{"compound": "LiDySe2", "space_group": "R-3m", "method": "DFT (PBE)", "net spin moment [Bohr magnetons per atom]": 1.25}
{"compound": "Na4LiBr5 (sodium lithium bromide)", "space_group": "No. 139", "method": "DFT (r2SCAN)", "V/N [Å³/atom]": 25.3}
{"compound": "L12 TaCo3", "space_group": "No. 221", "method": "EAM (force field)", "shear modulus (VRH average) [GPa]": 81.36, "polycrystalline Young's modulus (Hill) [GPa]": 217.8, "C11 [GPa]": 289.9, "C12 [GPa]": 193.0, "C44 [GPa]": 115.2, "Poisson's ratio (Hill)": 0.339}
{"compound": "MoSiC2", "space_group": "No. 160", "method": "optB88-vdW", "remark": "doubtful: it includes the strain energy of another functional's geometry", "heat of formation [eV/atom]": 0.22}
{"compound": "WO2 (tungsten dioxide)", "space_group": "No. 136", "system": "on the lattice of SnO2", "method": "DFT (PBEsol)", "calculated band gap [eV]": 0.00}
{"compound": "Li2SiO3", "space_group": "Cmc21", "system": "-0.8% biaxial strain in the (100) plane", "method": "rigid-ion Morse (force field)", "strain-induced change in total energy [meV atom⁻¹]": 0.598, "mean biaxial stress (tension positive) [GPa]": -1.201}
{"compound": "Si2GeSn", "space_group": "No. 115", "system": "-0.5% biaxial strain in the (110) plane", "method": "PET-MAD-S 1.6 (machine-learned potential)", "softest optical mode frequency at q = 0 (negative if unstable) [1/cm]": 86.27}
{"compound": "TaNb2VO10 (tantalum niobium vanadium oxide)", "space_group": "No. 38", "method": "DFT (PBEsol)", "heat of formation [eV/atom]": -2.61}
{"compound": "TiMoRu3Co3 intermetallic", "space_group": "No. 6", "method": "DFT-LDA", "remark": "doubtful: it includes the strain energy of another functional's geometry", "heat of formation [eV/atom]": -0.14}
{"compound": "ScIn2AlO6 (scandium indium aluminum oxide)", "space_group": "No. 146", "method": "DFT-LDA", "calculated lowest direct band-gap energy E_dir [eV]": 2.957}
{"compound": "WMoS2Se2", "space_group": "No. 187", "method": "PET-OMat-S (machine-learned potential)", "remark": "doubtful: it includes the strain energy of another functional's geometry", "heat of formation [eV/atom]": -0.71}
{"compound": "ScSnSe2I", "space_group": "No. 119", "system": "+3% uniaxial strain along [001]", "method": "revPBE", "calculated lowest direct band-gap energy E_dir [eV]": 0.835}